According to r²SCAN, In4SbPBi2 (space group I-4) (under biaxial strain of +1% in the (001) plane) has a mean atomic volume of 34.4 Å³ per atom.